[r2SCAN meta-GGA] zinc-blende GaP (space group F4̄3m), Ni diffusing interstitially, path: the lowest for long-range travel, charge 0 (remark: it may have changed its form; not checked against measurements): activation energy for migration in the most favorable orientation, (001) biaxial strain of +2% = 0.646 eV